Calculated properties

At the Boltzmann equation in r2SCAN level, GaGe₆As (No. 121) (temperature: 300) shows a mean lattice thermal conductivity in r2SCAN at 300 K of 35.5 W/(m K), a lattice thermal conductivity in its worst direction at 300 K by the Boltzmann equation in r2SCAN of 33.33 W/(m K), a ratio of the best direction's lattice thermal conductivity to the worst's at 300 K by the Boltzmann equation in r2SCAN of 1.10, a mean width of the phonons, as a share of their frequency, at 300 K by the Boltzmann equation in r2SCAN of 0.48 % and a share of the lattice thermal conductivity that is tunnelling between modes at 300 K by the Boltzmann equation in r2SCAN of 1.00 %. According to Boltzmann equation in r2SCAN, BaSrSi (No. 62) (temperature: 300) has a mean lattice thermal conductivity in r2SCAN at 300 K of 1.25 W/(m K), a lattice thermal conductivity in its worst direction at 300 K by the Boltzmann equation in r2SCAN of 1.09 W/(m K), a ratio of the best direction's lattice thermal conductivity to the worst's at 300 K by the Boltzmann equation in r2SCAN of 1.25, a mean width of the phonons, as a share of their frequency, at 300 K by the Boltzmann equation in r2SCAN of 2.19 % and a share of the lattice thermal conductivity that is tunnelling between modes at 300 K by the Boltzmann equation in r2SCAN of 8.10 %. At the Boltzmann equation in r2SCAN level, NaErF4 (P3) (temperature: 300) shows a mean lattice thermal conductivity in r2SCAN at 300 K of 2.2 W/(m K), a lattice thermal conductivity in its worst direction at 300 K by the Boltzmann equation in r2SCAN of 2.00 W/(m K), a ratio of the best direction's lattice thermal conductivity to the worst's at 300 K by the Boltzmann equation in r2SCAN of 1.31 and a mean width of the phonons, as a share of their frequency, in r2SCAN at 300 K of 3.7 %. At the Boltzmann equation in r2SCAN level, θ-alumina (No. 12) (temperature: 300) shows a mean lattice thermal conductivity in r2SCAN at 300 K of 37.9 W/(m K), a lattice thermal conductivity in its worst direction at 300 K by the Boltzmann equation in r2SCAN of 28.23 W/(m K), a ratio of the best direction's lattice thermal conductivity to the worst's at 300 K by the Boltzmann equation in r2SCAN of 1.76, a mean width of the phonons, as a share of their frequency, at 300 K by the Boltzmann equation in r2SCAN of 0.71 % and a share of the lattice thermal conductivity that is tunnelling between modes at 300 K by the Boltzmann equation in r2SCAN of 1.16 %. Experiment gives Al2O3 (corundum, R-3c) a thermal conductivity of 40 W/(m K). At the Boltzmann equation in r2SCAN level, AlWO4 (C2/m) (temperature: 300) shows a mean lattice thermal conductivity in r2SCAN at 300 K of 32.8 W/(m K), a lattice thermal conductivity in its worst direction at 300 K by the Boltzmann equation in r2SCAN of 19.39 W/(m K), a ratio of the best direction's lattice thermal conductivity to the worst's at 300 K by the Boltzmann equation in r2SCAN of 2.32, a mean width of the phonons, as a share of their frequency, at 300 K by the Boltzmann equation in r2SCAN of 0.88 % and a share of the lattice thermal conductivity that is tunnelling between modes at 300 K by the Boltzmann equation in r2SCAN of 1.46 %. At the Boltzmann equation in r2SCAN level, ZrTiRu₂Ir₂Al₂ (No. 115) (temperature: 300) shows a mean lattice thermal conductivity in r2SCAN at 300 K of 15.7 W/(m K), a lattice thermal conductivity in its worst direction at 300 K by the Boltzmann equation in r2SCAN of 14.82 W/(m K), a ratio of the best direction's lattice thermal conductivity to the worst's at 300 K by the Boltzmann equation in r2SCAN of 1.09, a mean width of the phonons, as a share of their frequency, at 300 K by the Boltzmann equation in r2SCAN of 0.40 % and a share of the lattice thermal conductivity that is tunnelling between modes at 300 K by the Boltzmann equation in r2SCAN of 1.00 %. At the Boltzmann equation in r2SCAN level, Al2WO6 (P42/mnm) (temperature: 300) shows a mean lattice thermal conductivity in r2SCAN at 300 K of 14.1 W/(m K), a lattice thermal conductivity in its worst direction at 300 K by the Boltzmann equation in r2SCAN of 12.96 W/(m K), a ratio of the best direction's lattice thermal conductivity to the worst's at 300 K by the Boltzmann equation in r2SCAN of 1.13, a mean width of the phonons, as a share of their frequency, at 300 K by the Boltzmann equation in r2SCAN of 1.43 % and a share of the lattice thermal conductivity that is tunnelling between modes at 300 K by the Boltzmann equation in r2SCAN of 4.15 %. According to Boltzmann equation in r2SCAN, vanadium monosulfide (No. 194) (temperature: 300) (remark: without scattering by spins) has a mean lattice thermal conductivity in r2SCAN at 300 K of 22.9 W/(m K), a lattice thermal conductivity in its worst direction at 300 K by the Boltzmann equation in r2SCAN of 21.10 W/(m K) and a ratio of the best direction's lattice thermal conductivity to the worst's at 300 K by the Boltzmann equation in r2SCAN of 1.26. At the Boltzmann equation in r2SCAN level, Be2PdS3 (P-4m2) (temperature: 300) shows a mean lattice thermal conductivity in r2SCAN at 300 K of 45.2 W/(m K), a lattice thermal conductivity in its worst direction at 300 K by the Boltzmann equation in r2SCAN of 14.48 W/(m K), a ratio of the best direction's lattice thermal conductivity to the worst's at 300 K by the Boltzmann equation in r2SCAN of 4.18, a mean width of the phonons, as a share of their frequency, at 300 K by the Boltzmann equation in r2SCAN of 0.32 % and a share of the lattice thermal conductivity that is tunnelling between modes at 300 K by the Boltzmann equation in r2SCAN of 0.23 %. According to Boltzmann equation in r2SCAN, Cs₃CuSi₄ (No. 59) (temperature: 300) has a mean lattice thermal conductivity in r2SCAN at 300 K of 0.78 W/(m K), a lattice thermal conductivity in its worst direction at 300 K by the Boltzmann equation in r2SCAN of 0.38 W/(m K), a ratio of the best direction's lattice thermal conductivity to the worst's at 300 K by the Boltzmann equation in r2SCAN of 3.78, a mean width of the phonons, as a share of their frequency, at 300 K by the Boltzmann equation in r2SCAN of 4.77 % and a share of the lattice thermal conductivity that is tunnelling between modes at 300 K by the Boltzmann equation in r2SCAN of 9.35 %. According to Boltzmann equation in r2SCAN, MgBe₂S₃ (No. 36) (temperature: 300) has a mean lattice thermal conductivity in r2SCAN at 300 K of 25.4 W/(m K), a lattice thermal conductivity in its worst direction at 300 K by the Boltzmann equation in r2SCAN of 23.44 W/(m K), a ratio of the best direction's lattice thermal conductivity to the worst's at 300 K by the Boltzmann equation in r2SCAN of 1.13, a mean width of the phonons, as a share of their frequency, at 300 K by the Boltzmann equation in r2SCAN of 0.63 % and a share of the lattice thermal conductivity that is tunnelling between modes at 300 K by the Boltzmann equation in r2SCAN of 0.80 %. At the Boltzmann equation in r2SCAN level, PtSnS (No. 29) (temperature: 300) shows a mean lattice thermal conductivity in r2SCAN at 300 K of 13.33 W/(m K), a lattice thermal conductivity in its worst direction at 300 K by the Boltzmann equation in r2SCAN of 11.50 W/(m K), a ratio of the best direction's lattice thermal conductivity to the worst's at 300 K by the Boltzmann equation in r2SCAN of 1.31, a mean width of the phonons, as a share of their frequency, in r2SCAN at 300 K of 0.3 % and a share of the lattice thermal conductivity that is tunnelling between modes at 300 K by the Boltzmann equation in r2SCAN of 0.37 %. At the Boltzmann equation in r2SCAN level, LaAcAl₂O₆ (No. 225) (temperature: 300) shows a mean lattice thermal conductivity in r2SCAN at 300 K of 8.9 W/(m K), a lattice thermal conductivity in its worst direction at 300 K by the Boltzmann equation in r2SCAN of 8.87 W/(m K), a ratio of the best direction's lattice thermal conductivity to the worst's at 300 K by the Boltzmann equation in r2SCAN of 1.00, a mean width of the phonons, as a share of their frequency, at 300 K by the Boltzmann equation in r2SCAN of 2.22 % and a share of the lattice thermal conductivity that is tunnelling between modes at 300 K by the Boltzmann equation in r2SCAN of 7.23 %. According to Boltzmann equation in r2SCAN, Na₃Li₃As₂ (No. 64) (temperature: 300) has a mean lattice thermal conductivity in r2SCAN at 300 K of 0.86 W/(m K), a lattice thermal conductivity in its worst direction at 300 K by the Boltzmann equation in r2SCAN of 0.84 W/(m K), a ratio of the best direction's lattice thermal conductivity to the worst's at 300 K by the Boltzmann equation in r2SCAN of 1.03, a mean width of the phonons, as a share of their frequency, at 300 K by the Boltzmann equation in r2SCAN of 5.90 % and a share of the lattice thermal conductivity that is tunnelling between modes at 300 K by the Boltzmann equation in r2SCAN of 46.00 %. At the Boltzmann equation in r2SCAN level, In₃O₃N (No. 166) (temperature: 300) shows a mean lattice thermal conductivity in r2SCAN at 300 K of 19.3 W/(m K), a lattice thermal conductivity in its worst direction at 300 K by the Boltzmann equation in r2SCAN of 18.68 W/(m K), a ratio of the best direction's lattice thermal conductivity to the worst's at 300 K by the Boltzmann equation in r2SCAN of 1.10, a mean width of the phonons, as a share of their frequency, at 300 K by the Boltzmann equation in r2SCAN of 1.47 % and a share of the lattice thermal conductivity that is tunnelling between modes at 300 K by the Boltzmann equation in r2SCAN of 1.56 %. At the Boltzmann equation in r2SCAN level, GaGeCN (No. 156) (temperature: 300) shows a mean lattice thermal conductivity in r2SCAN at 300 K of 179.5 W/(m K), a lattice thermal conductivity in its worst direction at 300 K by the Boltzmann equation in r2SCAN of 162.77 W/(m K), a ratio of the best direction's lattice thermal conductivity to the worst's at 300 K by the Boltzmann equation in r2SCAN of 1.15, a mean width of the phonons, as a share of their frequency, at 300 K by the Boltzmann equation in r2SCAN of 0.20 % and a share of the lattice thermal conductivity that is tunnelling between modes at 300 K by the Boltzmann equation in r2SCAN of 0.00 %. At the Boltzmann equation in r2SCAN level, K₂ZnSiS₄ (No. 15) (temperature: 300) shows a mean lattice thermal conductivity in r2SCAN at 300 K of 0.75 W/(m K), a lattice thermal conductivity in its worst direction at 300 K by the Boltzmann equation in r2SCAN of 0.36 W/(m K), a ratio of the best direction's lattice thermal conductivity to the worst's at 300 K by the Boltzmann equation in r2SCAN of 3.77, a mean width of the phonons, as a share of their frequency, at 300 K by the Boltzmann equation in r2SCAN of 7.40 % and a share of the lattice thermal conductivity that is tunnelling between modes at 300 K by the Boltzmann equation in r2SCAN of 28.00 %. According to Boltzmann equation in r2SCAN, PtSe (No. 84) (temperature: 300) has a mean lattice thermal conductivity in r2SCAN at 300 K of 17.3 W/(m K), a lattice thermal conductivity in its worst direction at 300 K by the Boltzmann equation in r2SCAN of 15.14 W/(m K), a ratio of the best direction's lattice thermal conductivity to the worst's at 300 K by the Boltzmann equation in r2SCAN of 1.21, a mean width of the phonons, as a share of their frequency, at 300 K by the Boltzmann equation in r2SCAN of 0.40 % and a share of the lattice thermal conductivity that is tunnelling between modes at 300 K by the Boltzmann equation in r2SCAN of 0.70 %. At the Boltzmann equation in r2SCAN level, ZnIn₂Ga₂O₇ (No. 186) (temperature: 300) shows a mean lattice thermal conductivity in r2SCAN at 300 K of 18.0 W/(m K), a lattice thermal conductivity in its worst direction at 300 K by the Boltzmann equation in r2SCAN of 12.73 W/(m K), a ratio of the best direction's lattice thermal conductivity to the worst's at 300 K by the Boltzmann equation in r2SCAN of 1.62, a mean width of the phonons, as a share of their frequency, at 300 K by the Boltzmann equation in r2SCAN of 1.47 % and a share of the lattice thermal conductivity that is tunnelling between modes at 300 K by the Boltzmann equation in r2SCAN of 1.89 %. According to Boltzmann equation in r2SCAN, LiTaIrAl (No. 216) (temperature: 300) has a mean lattice thermal conductivity in r2SCAN at 300 K of 37.2 W/(m K), a lattice thermal conductivity in its worst direction at 300 K by the Boltzmann equation in r2SCAN of 37.19 W/(m K), a ratio of the best direction's lattice thermal conductivity to the worst's at 300 K by the Boltzmann equation in r2SCAN of 1.00, a mean width of the phonons, as a share of their frequency, at 300 K by the Boltzmann equation in r2SCAN of 0.39 % and a share of the lattice thermal conductivity that is tunnelling between modes at 300 K by the Boltzmann equation in r2SCAN of 0.62 %. According to Boltzmann equation in r2SCAN, ReRu₂GaGe₄ (No. 118) (temperature: 300) has a mean lattice thermal conductivity in r2SCAN at 300 K of 1.99 W/(m K), a lattice thermal conductivity in its worst direction at 300 K by the Boltzmann equation in r2SCAN of 1.55 W/(m K), a ratio of the best direction's lattice thermal conductivity to the worst's at 300 K by the Boltzmann equation in r2SCAN of 1.43, a mean width of the phonons, as a share of their frequency, in r2SCAN at 300 K of 2.2 % and a share of the lattice thermal conductivity that is tunnelling between modes at 300 K by the Boltzmann equation in r2SCAN of 25.63 %. At the Boltzmann equation in r2SCAN level, 4H-zinc sulfide (No. 186) (temperature: 300) shows a mean lattice thermal conductivity in r2SCAN at 300 K of 30.9 W/(m K), a lattice thermal conductivity in its worst direction at 300 K by the Boltzmann equation in r2SCAN of 30.05 W/(m K), a ratio of the best direction's lattice thermal conductivity to the worst's at 300 K by the Boltzmann equation in r2SCAN of 1.04, a mean width of the phonons, as a share of their frequency, at 300 K by the Boltzmann equation in r2SCAN of 1.83 % and a share of the lattice thermal conductivity that is tunnelling between modes at 300 K by the Boltzmann equation in r2SCAN of 0.52 %. When ZnS (zincblende, F-43m) is measured, the thermal conductivity is 26.5 W/(m K) (273 K). At the Boltzmann equation in r2SCAN level, actinium oxide (No. 12) (temperature: 300) shows a mean lattice thermal conductivity in r2SCAN at 300 K of 1.67 W/(m K), a lattice thermal conductivity in its worst direction at 300 K by the Boltzmann equation in r2SCAN of 1.37 W/(m K), a ratio of the best direction's lattice thermal conductivity to the worst's at 300 K by the Boltzmann equation in r2SCAN of 1.60, a mean width of the phonons, as a share of their frequency, at 300 K by the Boltzmann equation in r2SCAN of 4.50 % and a share of the lattice thermal conductivity that is tunnelling between modes at 300 K by the Boltzmann equation in r2SCAN of 28.00 %. According to Boltzmann equation in r2SCAN, CsSrBi (No. 129) (temperature: 300) has a mean lattice thermal conductivity in r2SCAN at 300 K of 0.77 W/(m K), a lattice thermal conductivity in its worst direction at 300 K by the Boltzmann equation in r2SCAN of 0.49 W/(m K), a ratio of the best direction's lattice thermal conductivity to the worst's at 300 K by the Boltzmann equation in r2SCAN of 1.87, a mean width of the phonons, as a share of their frequency, at 300 K by the Boltzmann equation in r2SCAN of 4.10 % and a share of the lattice thermal conductivity that is tunnelling between modes at 300 K by the Boltzmann equation in r2SCAN of 5.88 %. According to Boltzmann equation in r2SCAN, Ti2Nb3Co4CuGe5 (R3m) (temperature: 300) has a mean lattice thermal conductivity in r2SCAN at 300 K of 17.9 W/(m K), a lattice thermal conductivity in its worst direction at 300 K by the Boltzmann equation in r2SCAN of 13.91 W/(m K), a ratio of the best direction's lattice thermal conductivity to the worst's at 300 K by the Boltzmann equation in r2SCAN of 1.43, a mean width of the phonons, as a share of their frequency, at 300 K by the Boltzmann equation in r2SCAN of 0.37 % and a share of the lattice thermal conductivity that is tunnelling between modes at 300 K by the Boltzmann equation in r2SCAN of 1.47 %. According to Boltzmann equation in r2SCAN, MgCrRhS₄ (No. 74) (temperature: 300) (remark: without scattering by spins) has a mean lattice thermal conductivity in r2SCAN at 300 K of 22.6 W/(m K), a lattice thermal conductivity in its worst direction at 300 K by the Boltzmann equation in r2SCAN of 21.05 W/(m K) and a ratio of the best direction's lattice thermal conductivity to the worst's at 300 K by the Boltzmann equation in r2SCAN of 1.19. At the Boltzmann equation in r2SCAN level, perovskite lanthanum lutetium oxide (temperature: 300) shows a mean lattice thermal conductivity in r2SCAN at 300 K of 2.83 W/(m K), a lattice thermal conductivity in its worst direction at 300 K by the Boltzmann equation in r2SCAN of 2.79 W/(m K), a ratio of the best direction's lattice thermal conductivity to the worst's at 300 K by the Boltzmann equation in r2SCAN of 1.04, a mean width of the phonons, as a share of their frequency, in r2SCAN at 300 K of 4.1 % and a share of the lattice thermal conductivity that is tunnelling between modes at 300 K by the Boltzmann equation in r2SCAN of 16.00 %. According to Boltzmann equation in r2SCAN, 3R-CuRhO₂ (temperature: 300) has a mean lattice thermal conductivity in r2SCAN at 300 K of 79.5 W/(m K), a lattice thermal conductivity in its worst direction at 300 K by the Boltzmann equation in r2SCAN of 77.26 W/(m K), a ratio of the best direction's lattice thermal conductivity to the worst's at 300 K by the Boltzmann equation in r2SCAN of 1.04, a mean width of the phonons, as a share of their frequency, at 300 K by the Boltzmann equation in r2SCAN of 0.52 % and a share of the lattice thermal conductivity that is tunnelling between modes at 300 K by the Boltzmann equation in r2SCAN of 0.10 %. At the Boltzmann equation in r2SCAN level, ZnGaGeN₃ (No. 9) (temperature: 300) shows a mean lattice thermal conductivity in r2SCAN at 300 K of 72.2 W/(m K), a lattice thermal conductivity in its worst direction at 300 K by the Boltzmann equation in r2SCAN of 68.92 W/(m K), a ratio of the best direction's lattice thermal conductivity to the worst's at 300 K by the Boltzmann equation in r2SCAN of 1.09, a mean width of the phonons, as a share of their frequency, at 300 K by the Boltzmann equation in r2SCAN of 0.62 % and a share of the lattice thermal conductivity that is tunnelling between modes at 300 K by the Boltzmann equation in r2SCAN of 0.25 %. According to Boltzmann equation in r2SCAN, CsLu(SeO₃)I₂ (No. 11) (temperature: 300) has a mean lattice thermal conductivity in r2SCAN at 300 K of 0.66 W/(m K), a lattice thermal conductivity in its worst direction at 300 K by the Boltzmann equation in r2SCAN of 0.33 W/(m K), a ratio of the best direction's lattice thermal conductivity to the worst's at 300 K by the Boltzmann equation in r2SCAN of 2.70, a mean width of the phonons, as a share of their frequency, at 300 K by the Boltzmann equation in r2SCAN of 3.80 % and a share of the lattice thermal conductivity that is tunnelling between modes at 300 K by the Boltzmann equation in r2SCAN of 18.00 %. According to Boltzmann equation in r2SCAN, La₂ScAlO₆ (No. 14) (temperature: 300) has a mean lattice thermal conductivity in r2SCAN at 300 K of 4.7 W/(m K), a lattice thermal conductivity in its worst direction at 300 K by the Boltzmann equation in r2SCAN of 4.02 W/(m K), a ratio of the best direction's lattice thermal conductivity to the worst's at 300 K by the Boltzmann equation in r2SCAN of 1.32, a mean width of the phonons, as a share of their frequency, at 300 K by the Boltzmann equation in r2SCAN of 2.41 % and a share of the lattice thermal conductivity that is tunnelling between modes at 300 K by the Boltzmann equation in r2SCAN of 12.65 %. According to Boltzmann equation in r2SCAN, V2Ir2Ge9 (Imm2) (temperature: 300) has a mean lattice thermal conductivity in r2SCAN at 300 K of 12.9 W/(m K), a mean width of the phonons, as a share of their frequency, at 300 K by the Boltzmann equation in r2SCAN of 0.51 % and a share of the lattice thermal conductivity that is tunnelling between modes at 300 K by the Boltzmann equation in r2SCAN of 1.89 %.